Computed values

Calculations on an As atom occupying a Si lattice site (As_Si) in rhombohedral Li2Si (space group R-3m, rhombohedral) (1 in every 8 substituted) with PBE yield a DOS within ~0.4 eV of E_F of 0.196 states/eV per atom.
With r2SCAN, we obtain for a neutral vacancy on the Fe sublattice (V_Fe) in marcasite FeTe2 (supercell of 24 atoms) a DOS within ~0.4 eV of E_F of 0.369 states/eV per atom.
Calculations on Bi substituting for Se (next to 3 Nb) in ScNbS2Se2 (space group P3m1) (1 in 8) with PBE+D3(BJ) yield a DOS within ~0.4 eV of E_F of 0.470 states/eV per atom.
With PBE+D3, we obtain for a Sn atom occupying an Al lattice site (Sn_Al) in hexagonal ZnAl (space group P-6m2, hexagonal) (1 in every 18 substituted) (remark: doubtful) a DOS within ~0.4 eV of E_F of 0.317 states/eV per atom.
Calculations on hexagonal W2NbCN2 (space group P-6m2, hexagonal) with LDA yield a DOS within ~0.4 eV of E_F of 0.266 states/eV per atom.
Calculations on VGe3 (space group Pm-3n) with PBEsol yield a DOS within ~0.4 eV of E_F of 0.644 states/eV per atom, a degree of spin polarisation around E_F of -19.43 % and a largest atomic spin magnetic moment of 1.387 μB.
Calculations on AlB2-type YB2 (space group P6/mmm, hexagonal) with PBEsol yield a DOS within ~0.4 eV of E_F of 0.341 states/eV per atom.
Calculations on the neutral Ta self-interstitial (Ta_i) in monoclinic NbTaP2 (space group Cm, monoclinic) (supercell of 36 atoms) with r2SCAN yield a DOS within ~0.4 eV of E_F of 0.314 states/eV per atom.
With r2SCAN, we obtain for Zn substituting for Ga in Th2Ga (space group I4/mcm) (1 in 8) a DOS within ~0.4 eV of E_F of 0.979 states/eV per atom.
With PBEsol, we obtain for B2 YAu (space group Pm-3m) a DOS within ~0.4 eV of E_F of 0.673 states/eV per atom.
Calculations on monoclinic Ta4Zr3C7 (space group C2/m, monoclinic) with LAK yield a DOS within ~0.4 eV of E_F of 0.260 states/eV per atom.
With r2SCAN, we obtain for monoclinic Co3Mn3S2O4 (space group C2/m, monoclinic) a DOS within ~0.4 eV of E_F of 0.572 states/eV per atom, a degree of spin polarisation around E_F of -11.88 % and a largest atomic spin magnetic moment of 3.435 μB.